the reaction cyclo[C(C(CH2)(CH3))CHCHC(CH3)CHCH]* → cyclo[C(C(CH)(CH3))CHCHC(CH3)CHCH]* + H* on Ru(10-11)
functional: optB88-vdW//rev-vdW-DF2
remark: the same calculation in rev-vdW-DF2 missed its lab check
barrier height from the adsorbed reactant to the transition state: 0.47 eV
saddle-point energy with respect to the gaseous reactant: -3.46 eV

reaction Mo((CH3)3CN)2(N(CH3)2)* → Mo((CH3)3CN)2* + N(CH3)2* on Mo(321)
functional: r2SCAN+rVV10//rev-vdW-DF2
remark: the same calculation in rev-vdW-DF2 missed its lab check
barrier height from the adsorbed reactant to the transition state: 0.59 eV

the reaction SiCl3N(C(CH3)(NCH(CH3)2))(CH(CH3)2)* → iPr-amd* + SiCl3* on Co/Si-terminated CoSi(100), iPr-amd: N,N'-diisopropylacetamidinate
functional: RPBE//rev-vdW-DF2
remark: a lower, chelated state may have been missed; only an estimate, as no saddle converged; further bonds break past the saddle; the reactant is unbound in this method, so this means little
barrier height from the adsorbed reactant to the transition state: 1.79 eV

Al(CH3)I2(a) → Al(CH3)I(a) + I(a) on the Al-terminated (110) face of Al3Ti
functional: r2SCAN+rVV10//rev-vdW-DF2
remark: the same calculation in rev-vdW-DF2 missed its lab check
barrier height from the adsorbed reactant to the transition state: 0.03 eV
saddle-point energy with respect to the gaseous reactant: -2.06 eV

reaction Ru(CO)5* → Ru(CO)4* + CO* on Ru/Si-terminated CsCl-type RuSi(110)
functional: RPBE//rev-vdW-DF2
remark: it probably has a faster way to split; further bonds break past the saddle
barrier height from the adsorbed reactant to the transition state: 0.26 eV
saddle-point energy with respect to the gaseous reactant: -0.18 eV

the reaction CH2CH(CH2)O* → CH2CH(CH)O* + H* on Ir(111)
functional: optB88-vdW//rev-vdW-DF2
remark: the same calculation in rev-vdW-DF2 missed its lab check
barrier height from the adsorbed reactant to the transition state: 0.91 eV

surface reaction CH3CH(CH3)OH_ads → CH3CH(CH3)O_ads + H_ads on TiN(100), N/Ti termination
functional: rev-vdW-DF2
remark: this method missed its lab check
barrier height from the adsorbed reactant to the transition state: 0.38 eV
saddle-point energy with respect to the gaseous reactant: -0.45 eV

elementary step CHCHCHCHCH* → CHCHCCHCH* + H* over the silicon-terminated (021) facet of C49-phase TiSi2 (axis convention a < c < b)
functional: optB88-vdW//rev-vdW-DF2
remark: the same calculation in rev-vdW-DF2 missed its lab check; the barrier may be too low, as DFT didn't follow the whole path
barrier height from the adsorbed reactant to the transition state: 0.30 eV

the reaction Ni(iPr-amd)* → Ni* + iPr-amd* on Ni-terminated δ-Ni2Si(100) (axes b < a < c), iPr-amd: N,N'-diisopropylacetamidinate
functional: optB88-vdW//rev-vdW-DF2
remark: the same calculation in rev-vdW-DF2 missed its lab check
barrier height from the adsorbed reactant to the transition state: 0.52 eV

reaction Al(C2H5)I* → AlI* + C2H5* on Al-terminated γ-TiAl(110)
functional: optB88-vdW//rev-vdW-DF2
remark: the same calculation in rev-vdW-DF2 missed its lab check
barrier height from the adsorbed reactant to the transition state: 0.38 eV

dissociation of adsorbed CH2CHCC into adsorbed CHCHCC and an adsorbed H atom on Si-terminated PtSi(011) (axes b < a < c)
functional: rev-vdW-DF2
remark: this method missed its lab check; the surface itself rearranges
barrier height from the adsorbed reactant to the transition state: 1.08 eV

the reaction SiClCH3* → CH3* + SiCl* on Ni/Si-terminated NiSi(111)
functional: optB88-vdW//rev-vdW-DF2
remark: the same calculation in rev-vdW-DF2 missed its lab check
barrier height from the adsorbed reactant to the transition state: 1.21 eV

WO* + * → W* + O* on W(110), with * a surface site
functional: rev-vdW-DF2
remark: this method missed its lab check
barrier height from the adsorbed reactant to the transition state: 0.79 eV

Mo(CO)5* → Mo(CO)4* + CO* on Si-terminated tetragonal MoSi2(112)
functional: RPBE//rev-vdW-DF2
barrier height from the adsorbed reactant to the transition state: 0.63 eV

reaction Ru(acac)3* → Ru(CH3C(O)CC(CH3)O)(acac)2* + H* on Al-terminated RuAl(100) precovered with 1.2 acac per nm², 1.61 nm² cell, acac: acetylacetonate
functional: RPBE//rev-vdW-DF2
remark: the barrier may be too high, as the path starts above the reactants' lowest state
barrier height from the adsorbed reactant to the transition state: 2.86 eV
TS energy shift, covered minus clean surface, gas-referenced: 0.18 eV

the reaction cyclo[CH(SiCl)CHCHCHCH]* → cyclo[CH(Si)CHCHCHCH]* + Cl* on Si-terminated Mo3Si(110)
functional: rev-vdW-DF2
remark: this method missed its lab check
barrier height from the adsorbed reactant to the transition state: 0.62 eV